| crystal | symmetry | functional | remark | highest zone-center phonon [cm⁻¹] |
|---|---|---|---|---|
| GaAl2As3 | P3m1 | DFT (PBEsol) | without LO-TO splitting | 369 |